DFT results

A neutral Ga vacancy (site 2 of 2) in In2Ga2AlAs5 [Cm] (30-atom cell, from the pure elements) was studied in PBEsol (remark: doubtful), where its formation energy E_f equals 2.93 eV.